rhombohedral AlScY₂N₄ (space group #166), neutral Y on the Sc site (Y_Sc), 32-atom cell, from the pure elements by LDA -> formation energy E_f 0.81 eV